First-principles data

We ran r2SCAN on AlMg14Ca (space group Amm2) and found that its permittivity at 633 nm (ε1) is -28 and its permittivity at 633 nm (ε2) is 10.

We ran r2SCAN on SrCaCu2F8 (space group I-4) and found that its elastic constant (C11) is 138 GPa, its elastic constant (C12) is 89.9 GPa, its elastic constant (C13) is 53.6 GPa, its elastic constant (C33) is 72.1 GPa, its elastic constant (C44) is 24.9 GPa and its elastic constant (C66) is 50.9 GPa.

When GaCu2BaGe (space group P4/nmm) is calculated with r2SCAN, the width of hyperbolic range is 0.00 eV and the mean interband ε2 from 800 to 2500 nm is 33.

When AlLuO3 (space group R-3c) is calculated with r2SCAN, the gap slope with pressure is 36.4 meV/GPa, the calculated gap slope with log volume is -7.84 eV, the calculated least direct gap slope with log volume is -7.84 eV and the hydrostatic bulk modulus is 215 GPa.

We ran r²SCAN+rVV10 shifted to the HSE06 gap on Rb2Tl3InCl6 (space group C2/m) and found that its refractive index at long wavelengths is 1.93, its electronic permittivity is 3.72, its refractive index at 589 nm is 2.01, its birefringence at long wavelengths is 0.002, its birefringence at 589 nm is 0.006 and its Abbe number is 15.

We ran r²SCAN+rVV10 on C9H11NO4S (space group P21) and found that its field gradient Vzz (N) is -10.2 ×10²¹ V/m², its field gradient's asymmetry (N) is 0.34, its quadrupole coupling size (N) is 5.03 MHz, its highest NQR line (N) is 4.20 MHz, its field gradient Vzz (S) is 3.63 ×10²¹ V/m² and its field gradient's asymmetry (S) is 0.10.

We ran r2SCAN on Ir4Ni2Hf2B (space group I4/mmm) and found that its nearest neighbours (Ni–B) is 2.00 Å, its nearest neighbours (Ir–B) is 2.06 Å and its nearest neighbours (Hf–Ir) is 2.78 Å.

When Al2PtBr8 (space group C2/m) is calculated with r²SCAN+rVV10 shifted to the HSE06 gap, the refractive index at 589 nm (at 30° from c) is 1.82, the refractive index at 589 nm (along b) is 1.93 and the refractive index at 589 nm (at 36° from a) is 2.05.

When Ir2La3Si3 (space group Cmcm) is calculated with r2SCAN, the electrons per atom (filled shells, La 5d) is 2.2, the band centre from the Fermi level (filled shells, La 5d) is -2.38 eV, the electrons per atom (filled shells, La 4f) is 0.2, the band centre from the Fermi level (filled shells, La 4f) is -1.76 eV, the electrons per atom (filled shells, Ir 5d) is 8.0 and the band centre from the Fermi level (filled shells, Ir 5d) is -3.09 eV.

We ran r²SCAN+rVV10 on Bi3Th5 (space group P6_3/mcm) and found that its nearest neighbours (Th–Th) is 3.23 Å and its nearest neighbours (Th–Bi) is 3.24 Å.

We ran r²SCAN+U on GaNiF6 (space group R-3) and found that its energy above hull is 31 meV/atom and its density is 4.42 g/cm³.

When Y3N2S (space group P6_3/mmc) is calculated with r2SCAN, the mean Bader basin volume (Y) is 13.9 Å³, the mean Bader basin volume (N) is 16.9 Å³ and the mean Bader basin volume (S) is 25.1 Å³.